According to vdW-DF3-opt2, the Sc5AlN6 (010) surface (space group Cmmm, orthorhombic) (13.2 Å thick film) has an ionisation energy of 3.63 eV. According to HISS, a sheet of RhBr3 has an ionisation energy of 7.79 eV.